DFT results

We ran RPBE on Mg diffusion along the Σ11 (113)[1-10] symmetric tilt grain boundary in fcc Cu (remark: the same calculation in r2SCAN missed its lab check) and found that its total activation energy for diffusion along [1-10] is 1.17 eV, its total activation energy for diffusion along [33-2] is 1.47 eV, its activation energy difference relative to bulk diffusion, along the easiest direction is -0.37 eV and its effective boundary activation energy with segregation, Qgb + E_seg, minus the bulk activation energy (lowest-Q direction) is -0.58 eV. We ran DFT-r2SCAN on volume diffusion of tin in molybdenum (remark: this method missed its lab check) and found that its diffusion activation energy Q, including any defect formation is 4.16 eV.